Computed values

amorphous In-Ga-Zn oxide (In:Ga:Zn = 2:1:3), O atom (bonded to 1 Ga and 2 Zn; 2.82 Å from the defect) at an O vacancy holding one H (charge +1; as H on metal; the missing O was bonded to 2 In, 1 Ga and 1 Zn; nearest metals In at 2.1 Å, In at 2.3 Å, Ga at 2.3 Å, Zn at 3.0 Å and Zn at 3.4 Å) by LAK on r2SCAN geometries (remark: such values missed their lab check; a learned potential made the glass) → ¹⁷O C_Q 2.13 MHz